pristine NiAl(110), Cl atom (bonded to Ni and 2 Al of the surface; one of 2 alike) of reacted Cl2 (split into 2 × Cl (on Al and Ni)), coverage 1.08 per nm²; RPBE ΔSCF on r2SCAN+rVV10 geometries (remark: not checked against measurements; other products may be lower); shift in the chlorine 2p3/2 binding energy with respect to chlorine bonded to chlorine in gaseous Cl₂, once the adsorbate-free surface's work function is added: -4.44 eV
Sn at the coincidence interface of Cu(111) with Al-terminated wurtzite AlN(0001), one solute atom per 0.72 nm², matched at 13:9 surface cells, rotated by 13.9°, AlN strained by -2.2% and -2.2%; RPBE (remark: not checked against measurements; an idealized interface, with no sites tried inside the AlN); E_seg at the most favorable segregation site, relative to a substitutional site in bulk Cu (negative if bound): -0.36 eV
the gas-phase reaction SiH3(OEt) → SiH3(OH) + C2H4; r2SCAN-D4//PBE0-D3(BJ) (remark: not checked against measurements); HTS − H_reactants at 298 K, single step: 242.4 kJ/mol
the gas-phase dissociative ionization e⁻ + HCN → CH⁺ + N + 2 e⁻, parent molecule: hydrogen cyanide; CCSD(T)//ωB97X-D3(BJ); thermodynamic threshold energy at 0 K: 20.10 eV